Simulation summary

Task: estimate the PBEsol result for two layers of pseudomorphic Al on Ru(0001) (remark: the added element's arrangement is assumed).
Answer: work function 4.0 eV

Experimentally, MoSi2 (I4/mmm) has a work function of 4.73 eV.
Task: estimate the RPBE//rev-vdW-DF2 result for the (001) facet of tetragonal MoSi2 [I4/mmm] (outer planes as cut: Si/Mo/Si/Si at depths of 0.0/1.3/2.6/3.9 Å, axes: 3.2 × 3.2 × 7.9 Å) (remark: not checked against measurements).
Answer: work function 4.4 eV

In the lab, Co (phase not stated) shows a work function of 5 eV (typical literature value).
Q: What does PBEsol give for the (01-14) facet of hexagonal Co [P6_3/mmc] (miscut from (0001), without reconstruction) (remark: not checked against measurements)?
A: The work function is 4.6 eV.

When Mo (Im-3m) is measured, the work function is 4.36 eV.
Q: What does RPBE on rescaled PBEsol geometries give for the (311) facet of cubic Mo [Im-3m] (miscut from (211), without reconstruction) (remark: not checked against measurements)?
A: The work function is 3.7 eV.

Measurements on WSi2 (I4/mmm) find a work function of 4.7 eV (300 K).
Task: estimate the r2SCAN result for the (100) facet of tetragonal WSi2 [I4/mmm] (C11b phase, slab thickness 16.1 Å, relaxed with 1×1 periodicity, interlayer distance at the cut 1.61 Å, W and Si exposed on each side).
Answer: work function 4.6 eV

Q: What does r2SCAN on r2SCAN+rVV10 geometries give for TiN(111), with a full layer of F in the places of the next N (remark: an idealized termination)?
A: The work function is 4.3 eV.

As measured, Al (Fm-3m) has a work function of 4.2 eV (average value).
Q: What does RPBE on rescaled PBEsol geometries give for the (335) surface of Al [Fm-3m] (unreconstructed, vicinal to (111)) (remark: not checked against measurements)?
A: The work function is 4.1 eV.